Calculations on HfCrTe₄ (#10) with r2SCAN+rVV10 yield an occupied Te 5p band center relative to the Fermi level of -2.44 eV.
With r2SCAN, we obtain for Y₃AsP₂ (#164) an occupied P 3p band center relative to the Fermi level of -2.28 eV.
With r2SCAN+rVV10, we obtain for Bi₃TiLa (#57) an occupied Bi 6s band center relative to the Fermi level of -10.84 eV, a Bi 6p orbital occupancy per atom of 3.4 and an occupied Bi 6p band center relative to the Fermi level of -2.46 eV.
With r2SCAN+rVV10, we obtain for Pu₃UTl₃Te₈ (#166) an occupied Te 5p band center relative to the Fermi level of -2.25 eV.
With r2SCAN, we obtain for V₂CeNa₃Se₆ (#12) an occupied Se 4p band center relative to the Fermi level of -2.64 eV.
With r2SCAN+rVV10, we obtain for UCuLiTe₃ (#11) an occupied Te 5s band center relative to the Fermi level of -11.18 eV, a Te 5p orbital occupancy per atom of 4.5 and an occupied Te 5p band center relative to the Fermi level of -2.74 eV.
With r2SCAN+rVV10, we obtain for Ce₃Rb₂S₆ (#12) an occupied S 3p band center relative to the Fermi level of -2.49 eV.
Calculations on GeMoTe₆ (#12) with r2SCAN+rVV10 yield an occupied Te 5s band center relative to the Fermi level of -11.73 eV, a Te 5p orbital occupancy per atom of 4.1 and an occupied Te 5p band center relative to the Fermi level of -3.50 eV.